{"compound": "tetragonal cesium perrhenate", "space_group": "I41/amd, tetragonal", "system": "pressurized to 6 GPa", "method": "DFT-PBEsol", "remark": "doubtful", "mean distance to the nearest neighbour [Å]": 1.910}
{"compound": "magnesium zinc selenide MgZnSe2", "space_group": "P3m1, trigonal", "system": "under uniaxial strain of +4.5% in the [0001] direction, other dimensions fixed", "method": "DFT (r2SCAN)", "mean distance to the nearest neighbour [Å]": 2.532, "shortest distance from Mg to its first shell of neighbours [Å]": 2.562, "longest distance from Mg to its first shell of neighbours [Å]": 2.660}
{"compound": "Nb-Mn-Mg compound Nb6MnMg", "space_group": "Pm-3, cubic", "system": "under uniaxial strain of -2.4% in the [111] direction, other dimensions fixed", "method": "DFT (r2SCAN)", "mean distance to the nearest neighbour [Å]": 2.554, "shortest distance from Mn to its first shell of neighbours [Å]": 2.805, "longest distance from Mn to its first shell of neighbours [Å]": 2.872}
{"compound": "hafnium zirconium nickel arsenide Hf2ZrNi4As4", "space_group": "I-42m, tetragonal", "system": "at the lattice parameters of Hf2ZrNi4Sb4", "method": "DFT (r2SCAN)", "mean distance to the nearest neighbour [Å]": 2.574, "mean distance from the As site to its 4 nearest neighbours [Å]": 2.611}
{"compound": "La4NiO8", "space_group": "Cmmm", "system": "+4.5% shear strain between [010] and [001]", "method": "DFT (r2SCAN)", "mean distance to the nearest neighbour [Å]": 2.080, "shortest distance from Ni to its first shell of neighbours [Å]": 1.828, "longest distance from Ni to its first shell of neighbours [Å]": 1.999}
{"compound": "U4B3C5", "space_group": "Pmm2", "system": "+3.6% uniaxial strain along [100], other dimensions held", "method": "DFT (r2SCAN)", "mean distance to the nearest neighbour [Å]": 1.808, "shortest distance from C to its first shell of neighbours [Å]": 1.472, "longest distance from C to its first shell of neighbours [Å]": 1.576}
{"compound": "LaNiO6Br", "space_group": "P312, trigonal", "system": "120° spiral spin structure", "method": "DFT-PBEsol", "mean distance to the nearest neighbour [Å]": 1.916}
{"compound": "Nb-Ir-In compound Nb2Ir2In", "space_group": "P4/mbm, tetragonal", "system": "at the lattice parameters of Nb2Co2In", "method": "DFT (r2SCAN)", "mean distance to the nearest neighbour [Å]": 2.557, "mean distance from the Ir site to its 11 nearest neighbours [Å]": 2.705}
{"compound": "Hg8Ge", "space_group": "I4/mmm", "system": "on the lattice of Au8Ge", "method": "DFT (r2SCAN)", "mean distance to the nearest neighbour [Å]": 2.884, "mean distance from the Hg site to its 12 nearest neighbours [Å]": 2.925}
{"compound": "HfAlS2", "space_group": "R-3m", "system": "on the lattice of HfInS2", "method": "DFT (r2SCAN)", "mean distance to the nearest neighbour [Å]": 2.653, "mean distance from the Al site to its 2 nearest neighbours [Å]": 2.973}
{"compound": "NdAuAl", "space_group": "P-62m", "system": "on the lattice of NdCuAl", "method": "DFT-PBEsol", "mean distance to the nearest neighbour [Å]": 2.751, "mean distance from the Au site to its first shell of neighbours [Å]": 2.804}
{"compound": "Ag6GeSO8", "space_group": "I41/amd", "system": "+1% biaxial strain in the (001) plane, other dimensions held", "method": "DFT (r2SCAN)", "mean distance to the nearest neighbour [Å]": 1.867, "shortest distance from Ge to its first shell of neighbours [Å]": 1.770, "longest distance from Ge to its first shell of neighbours [Å]": 1.770}